Simulation summary

reactant complex of the gas-phase oxygen transfer Ir(EtCp)(CO) + N2O → IrO(EtCp)(CO) + N2, triplet; ωB97X-D3(BJ); entropy relative to the separated reactants at 298 K and 1 bar: -158.1 J/(mol K); length of the additional Ir-N bond between the two reactants: 2.05 angstrom; Ir–N Mayer BO (additional inter-reactant bond): 0.65; Hirshfeld group charge Q of the atoms originating from the first reactant: 0.35 e; total spin population on the atoms of the first reactant: 1.07
zinc-blende CdTe (space group F-43m), Mo on Cd's site, net spin 2 μB at charge +2 and 3 μB at charge +1; DFT-r2SCAN (remark: such values missed their lab check); energy released on relaxing charge state +2 from the equilibrium geometry of charge state +1 to its own: 0.31 eV; electron–phonon coupling strength (Huang–Rhys factor) in charge state +2, from the geometry of charge state +1: 37; ħω_eff, charge state q = +2, along the +2/+1 configuration coordinate: 8 meV; energy released on relaxing charge state +1 from the equilibrium geometry of charge state +2 to its own: 0.30 eV; electron–phonon coupling strength (Huang–Rhys factor) in charge state +1, from the geometry of charge state +2: 35; ħω_eff, charge state q = +1, along the +2/+1 configuration coordinate: 8 meV
wurtzite GaN, niobium substituting for gallium, charge 0, spin 1, about C3v symmetry, nucleus: Ga with 4 N at 1.94 to 1.97 Å, 3.09 Å from the atom with the most spin, mean of 3 alike; r2SCAN on HSE06 geometries (remark: the isotropic part lacks core polarization; in a test radical the isotropic part was over 25% off the all-electron value); gallium-69 contact hyperfine constant: 67.4 MHz; anisotropic part (A∥ − a<sub>iso</sub>)/2 of the ⁶⁹Ga hyperfine interaction: 1.60 MHz
Cu substituting for Si at the coincidence interface of tetragonal MoSi2(110) with β-Si3N4(0001), one solute atom per 0.53 nm², matched at 3:1 surface cells, rotated by 29.9°, Si3N4 strained by 3.1% and 2.8%; RPBE (remark: the same calculation in r2SCAN missed its lab check; an idealized interface, with no sites tried inside the Si3N4; the fracture surfaces are metastable); solute-induced change in the work of separation per solute atom in the Rice-Wang model, solute on the MoSi<sub>2</sub> side after fracture (negative = embrittling): -0.95 eV
w-AlN, palladium substituting for aluminum, net spin 2 μB at charge -1 and 1 μB at charge -2; DFT-r2SCAN (remark: such energies were too low in their lab check); vertical PL energy, conduction band electron captured by the defect at q = -1: 1.23 eV; vertical defect-to-conduction-band transition energy, initial charge -2: 2.50 eV; classical (Franck-Condon) emission energy for radiative hole capture at charge -2: 2.40 eV; Franck-Condon photoionization energy for hole release from charge -1: 3.67 eV
fragmentation of adsorbed Ni(CH<sub>3</sub>)Cl into NiCl and CH<sub>3</sub> adspecies on Al-terminated Ni<sub>2</sub>Al<sub>3</sub>(10-11); harmonic transition-state theory on RPBE//rev-vdW-DF2 (remark: the saddle has no imaginary mode on a rigid slab); log10 k<sub>f</sub>(200 °C) in s⁻¹: 10.2; log10 k<sub>f</sub>(300 °C) in s⁻¹: 10.6; log10 k<sub>f</sub>(400 °C) in s⁻¹: 10.9; log10 of the reverse reaction rate per site in s⁻¹ at unit coverages and 300 °C: 6.6
NiSi<sub>2</sub> (nickel silicide), [11-2]-oriented open step edge on the (111) face, fluorite structure, unreconstructed, terrace ending in a whole Si-Ni-Si layer, one layer high, from the vicinal (375) surface with terraces 9.5 Å wide, lowest-energy edge termination in PBEsol at midway chemical potentials, whose least coordinated atom is Si with 5 neighbours, with 1 more Si atom per period than the crystal and its terraces would have, for the Si atom with 7 neighbours within 2.80 Å; DFT-PBEsol; atomic shift from the bulk-truncated position perpendicular to the vicinal plane (positive toward the vacuum): 0.00 angstrom; mean bond strain with respect to the bulk crystal: -0.5 %
ordered In<sub>0.5</sub>Ga<sub>0.5</sub>As, As primary knock-on atom (PKA), CuAu-ordered zinc blende structure, bonded to 2 Ga and 2 In, 144-atom cell at 0 K, kicked along [-1 0.89 0.53], 12° from pointing at a bonded neighbour, on a line that passes 0.5 Å from the Ga atom 2.4 Å ahead, one trajectory after a recoil of 10.9 eV; RPBE on r2SCAN geometries (remark: not checked against measurements); excess potential energy ΔE<sub>pot</sub> over the pristine lattice at the trajectory's highest-energy snapshot: 7.30 eV
titanium at the Σ5 (310)[001] symmetric tilt grain boundary in fcc aluminum, substituting for Al 4.3 Å from the boundary plane, one solute atom per 1.01 nm²; DFT-r2SCAN (remark: this method missed its lab check; may depend on the cell's size); segregation energy relative to a substitutional site in bulk Al (negative = favorable segregation): -0.12 eV
RuO<sub>2</sub> (ruthenium oxide) (space group P4<sub>2</sub>/mnm), diffusion of interstitial helium, in the slowest direction, within the (001) plane; PBEsol + harmonic transition-state theory on rescaled r2SCAN geometries and vibrations (remark: not checked against measurements; run without spin, though r2SCAN would give the crystal moments; rough, as the barrier is comparable to kT); log10 of the diffusion coefficient in m²/s at 100 °C: -27.2; log10 of the diffusion coefficient in m²/s at 400 °C: -18.0; log10 of the diffusion coefficient in m²/s at 800 °C: -13.8; diffusion activation energy Q (from the slope of the Arrhenius plot at 400 °C): 1.52 eV; log₁₀[D₀/(m² s⁻¹)] at 400 °C: -6.7
amorphous In-Ga-Zn oxide (In:Ga:Zn = 1:3:2), Ga atom (bonded to 4 O; 3.30 Å from the defect) at an O vacancy (charge +2; the missing O was bonded to 3 Ga; nearest metals Ga at 1.9 Å, Ga at 2.1 Å, Ga at 2.4 Å, Ga at 3.3 Å and Ga at 3.3 Å); LAK on r2SCAN geometries (remark: such values missed their lab check; a learned potential made the glass; includes a lasting rearrangement of the glass; the sign means little, as η is near 1); ⁷¹Ga quadrupolar coupling constant C_Q: -21.5 MHz
rutile SnO<sub>2</sub>(110), initially clean, with 6.2 adsorbed H per nm², 1.29 nm² cell; r2SCAN+rVV10 (remark: a rebuilt layer, which a real surface needn't reach; electrons probably enter the slab's conduction band, so it's sensitive to the cell and method; from a provisional projection; sensitive to the slab's thickness); ICOHP_avg,before of retained O–Sn back bonds for surface O that ends up bonded to 1 added H: -5.21 eV; ⟨ICOHP⟩ of intact O–Sn backbonds, after modification, surface O with 1 added H: -3.81 eV
a-Ta<sub>2</sub>O<sub>5</sub> functionalized with OH at 4.7 groups/nm², O atom (in C6H15O3Ti; bonded to C and Ti; one of 2 alike) of the adsorbed product of the step O-Ti(OiPr)3* + H2O → O-Ti(OH)(OiPr)2* + iPrOH (earlier: Ti(OiPr)4 binds at O-H and loses OiPr as iPrOH), coverage 0.79 per nm²; r2SCAN on r2SCAN+rVV10 geometries (remark: one small patch, and a learned potential made the glass; the surface is metastable, as it has a lower form; the product may have lower forms); O Bader charge (ground state): -1.14 e; QTAIM charge of O in the presence of the core hole, including the hole's charge: -0.70 e; adsorbate Bader electron gain in the core-hole state (overstates charge transfer): 0.19; CLS_max − CLS_min for O 1s over like atoms (initial state): 0.18 eV
the gas-phase ligand exchange RhCl3 + Ga(CH3)3 → Rh(CH3)Cl2 + Ga(CH3)2Cl; PBE0-D3(BJ)//ωB97X-D3(BJ) (remark: not checked against measurements; a ground state's spin is unsure); enthalpy change at 298 K from the separated reactants to the singlet activated complex of step 2 of 2: -114.7 kJ mol⁻¹
NH<sub>3</sub>* → NH<sub>2</sub>* + H* on Ru(10-15) with 2.4 Me-amd per nm², 1.69 nm² cell, Me-amd: N,N'-dimethylacetamidinate; rev-vdW-DF2 (remark: this method missed its lab check on clean surfaces' barriers; the clean surface's cell may differ in width); change in transition-state energy from the clean surface, with both energies relative to the gas: 0.70 eV
4H-SiC, pair made of the carbon vacancy and titanium substituting for silicon, 4H polytype, charge -2, on the C site with 4 Si at 1.88 to 1.90 Å and the Si site with 4 C at 1.88 to 1.89 Å, atom: Ti with 3 C at 2.12 to 2.19 Å and 3 Si at 2.59 to 2.64 Å, part of the defect; HSE06 ΔSCF on r2SCAN geometries (remark: such values missed their lab check, which had only other elements); Ti 2p core-level binding energy shift relative to substitutional Ti on the Si site in charge state 0: -1.91 eV
3-atom Bi cluster on the Ir(111) surface, lowest form found, unreacted with the surface; DFT-PBEsol (remark: the same calculation in r2SCAN+rVV10 missed its lab check); E<sub>b</sub>/n relative to isolated adatoms (positive = attractive): -0.09 eV; energy to remove one atom from the cluster as an isolated adatom: -0.20 eV; per-atom atomisation energy of the adsorbed cluster into gas-phase atoms, leaving the clean slab: 4.52 eV
gaseous O2CH, name: the neutral radical of the formato ligand; G0W0@ωB97X-D3(BJ)//ωB97X-D3(BJ) (remark: not checked against measurements); vertical ionization energy from occupied level 1 (counted from the HOMO, degenerate levels as one): 12.1 eV; vertical ionization energy from occupied level 2 (counted from the HOMO, degenerate levels as one): 13.0 eV; vertical ionization energy from occupied level 3 (counted from the HOMO, degenerate levels as one): 13.4 eV; vertical ionization energy from occupied level 4 (counted from the HOMO, degenerate levels as one): 14.5 eV; vertical ionization energy from occupied level 5 (counted from the HOMO, degenerate levels as one): 16.8 eV; vertical ionization energy from occupied level 6 (counted from the HOMO, degenerate levels as one): 16.8 eV
amorphous In-Ga-Zn-O (In:Ga:Zn = 3:2:1), In atom (neighbours O at 2.07, 2.17, 2.18 and 2.28 Å; H at 1.75 Å; nearest metal Ga at 3.22 Å; 1.75 Å from the defect) at interstitial H (charge -1; as H on metal; nearest metals In at 1.8 Å, Ga at 2.5 Å, Zn at 2.7 Å, In at 3.0 Å and Ga at 3.1 Å); HSE06 on r2SCAN geometries (remark: such values missed their lab check, which had only other elements; a learned potential made the glass; usually not the lowest form at this charge); ¹¹⁵In quadrupolar coupling constant C_Q: -458 MHz; asymmetry parameter η of the electric field gradient tensor: 0.38
zircon-type ZrSiO<sub>4</sub>, pair made of the oxygen vacancy and yttrium substituting for zirconium, in its lowest form at each charge; DFT-HSE06 (remark: not checked against measurements); formation energy change ΔE<sub>form</sub> at the VBM for defect charge +1 and a -1.5% hydrostatic change in cell volume: 158 meV; formation energy change ΔE<sub>form</sub> at the VBM for defect charge +1 and a +1.5% hydrostatic change in cell volume: -171 meV; ΔE<sub>form</sub> (-2% biaxial strain, (001) plane, q = +1, E<sub>F</sub> at VBM): 200 meV; ΔE<sub>form</sub> (+2% biaxial strain, (001) plane, q = +1, E<sub>F</sub> at VBM): -225 meV; change in defect formation energy at -1% strain under uniaxial stress along [100] for charge state +1, most favorable orientation, Fermi level at the VBM: -3 meV; change in defect formation energy at +1% strain under uniaxial stress along [100] for charge state +1, most favorable orientation, Fermi level at the VBM: -116 meV
O interstitial in 3:1:2 (In:Ga:Zn) amorphous In-Ga-Zn oxide, at a site where it rests at charge 0 as a peroxide ion, with O bonded to Ga at 1.86 Å, In at 2.27 Å, and O bonded to Zn at 2.02 Å, In at 2.32 Å; DFT-r2SCAN (remark: a learned potential made the glass; not checked against measurements, and a related check on crystals missed; a single hole may be bound too weakly; one site in one model); correlation energy U: -0.45 eV
F adsorbed on clean GaAs(110), coverage 8.9 nm⁻², 1.35 nm² cell; r2SCAN+rVV10 (remark: a rebuilt layer, which a real surface needn't reach; this method missed its lab check on level shifts); valence band maximum of the slab's upper half relative to vacuum: -6.52 eV; lowest unoccupied eigenvalue of the upper half of the slab, aligned to the vacuum level: -5.20 eV
protolytic elimination of HCl from WCl<sub>5</sub>F + HF to form WCl<sub>4</sub>F<sub>2</sub> in the gas phase; ωB97M-V//ωB97X-D3(BJ); Eckart transmission coefficient for the highest-energy transition state at 100 °C: 1.2; Eckart transmission coefficient for the highest-energy transition state at 200 °C: 1.1; Eckart transmission coefficient for the highest-energy transition state at 300 °C: 1.1; Eckart transmission coefficient for the highest-energy transition state at 400 °C: 1
the reaction CCOH* → CCO* + H* on Al/Cu-terminated η2-CuAl(001) (axes b < c < a); r2SCAN+rVV10//rev-vdW-DF2 (remark: not checked against measurements); reaction energy with each species adsorbed separately: -0.52 eV
ZrN (zirconium nitride) (space group Fm-3m), under a constant hydrostatic tension of 2 GPa, in tension along [111], other stresses relaxed, stress and strain counted from the hydrostatic state; RPBE (remark: past the first instability in r2SCAN); true stress σ at a tensile strain of 20%: 53.7 GPa; true stress σ at a tensile strain of 22.5%: 58.9 GPa; true stress σ at a tensile strain of 25%: 63.5 GPa; true stress σ at a tensile strain of 27.5%: 67.7 GPa; true stress σ at a tensile strain of 30%: 71.1 GPa; true stress σ at a tensile strain of 32.5%: 74.1 GPa
Si(100)-(2×1), with one H on each dimer atom, reaction Si-H* + PCl3 → Si-PCl2* + HCl (ligand exchange on a hydrogen-ended surface), 1.18 nm² cell; HSE06-D3(BJ)//r2SCAN+rVV10 (remark: its k-points omit Γ, so the gap may be too wide); slab LUMO energy relative to vacuum after the reaction step (any gaseous product removed): -3.69 eV
chlorinated α-Al2O3(0001), with 5.1 terminal Cl and 5.1 bridging OH per nm², Si atom (in SiH3; bonded to 3 H, and to 3 O of the surface) of the adsorbed product of the step O-H* + SiH3(NiPr2) → O-SiH3* + HNiPr2, coverage 0.73 per nm²; r2SCAN ΔSCF on r2SCAN+rVV10 geometries (remark: not checked against measurements; the product may have lower forms); shift in Si 2p3/2 binding energy from that of Si bonded to 3 H and N in SiH<sub>3</sub>(NiPr<sub>2</sub>) vapor: 1.99 eV; initial-state effect on the Si 2p3/2 BE shift relative to the Si atom bonded to 3 H and N in SiH<sub>3</sub>(NiPr<sub>2</sub>) vapor: 3.32 eV; final-state (screening) contribution to the Si 2p3/2 core-level shift relative to Si bonded to 3 H and N in gaseous SiH<sub>3</sub>(NiPr<sub>2</sub>): -1.33 eV
amorphous In-Ga-Zn oxide (In:Ga:Zn = 2:3:1), O atom (bonded to 1 In, 1 Ga and 1 Zn; 3.43 Å from the defect) at an O vacancy with one H 2.0 Å away (charge -1; as H on metal; the missing O was bonded to 1 In and 2 Ga; the metals nearest to the vacant site are In at 1.5 Å, Ga at 2.0 Å, Ga at 2.6 Å, Zn at 3.3 Å and Ga at 3.4 Å); HSE06 on r2SCAN geometries (remark: such values missed their lab check; a learned potential made the glass; it may ionize in a larger cell; metals trap two of the electrons, and in HSE06 such forms are almost never as stable as charge +1); ¹⁷O quadrupolar coupling constant C_Q: 5.62 MHz
amorphous phase of CaMgSi<sub>2</sub>O<sub>6</sub>, reaction Si-O + HF → Si-F + H-O of one molecule with one Si-O bond, at one 1.67 Å bond picked as typical, with the attacked Si bonded to 4 O, and the leaving O to 2 Si and 1 Ca at angles of 88° and 111° to the bond, in the product; r2SCAN+rVV10 (remark: a learned potential made the glass; other bonds change too); separation between the Si under attack and the departing O: 3.07 angstrom; distance between the attacked Si and the F of the molecule: 1.70 angstrom; separation between the incoming molecule's F and the transferred H: 1.66 angstrom; O(leaving)–H(transferred) distance: 0.97 angstrom
bixbyite Y<sub>2</sub>O<sub>3</sub>, zinc substituting for yttrium, on the Y site with 6 O neighbours at a mean 2.28 Å, net spin 1 μB at charge 0 and 0 μB at charge -1; DFT-r2SCAN (remark: the same atoms are lower as another defect); mass-weighted structural difference ΔQ = (Σ m<sub>i</sub> ΔR_i²)^½ between charge states 0 and -1: 1.98 amu^½ Å; peak atomic displacement for the 0/-1 charge-state pair: 0.11 angstrom
solid Sn(C8H16NS2)2(C6H5)2 (C8H16NS2 has SMILES CCCCCCN(C)C(=S)[S-], C6H5 has SMILES [c-]1ccccc1), molecular crystal, space group C2/c, 6 formula units per primitive cell; PBE0-D4//rev-vdW-DF2 (remark: the same calculation in rev-vdW-DF2 missed its lab check on differences between like compounds); static energy of sublimation ΔE<sub>sub</sub>, phonons and molecular vibrations excluded: 205.8 kJ mol⁻¹; subl. enthalpy (298 K, ΔE<sub>static</sub> − 2RT approximation): 200.8 kJ mol⁻¹; ΔE<sub>disp</sub> (D4 part of the static sublimation energy): 217.0 kJ mol⁻¹
the aqueous cleavage of the Si-C bond of SiF3-CH=CH2 (a cluster model of a low-k film, as made or after a plasma) by OH⁻, 3 further explicit waters, etchant at 1 mol/L, associative path; r2SCAN-D4/SMD//B3LYP-D4 (remark: this method missed its lab check); ΔG‡ at 25 °C (maximum rise in G from the reactants or any prior minimum): 111.4 kJ mol⁻¹; decadic logarithm of the Eyring–Polanyi rate per bond in s⁻¹ at 25 °C with etchant at 1 mol dm⁻³: -6.7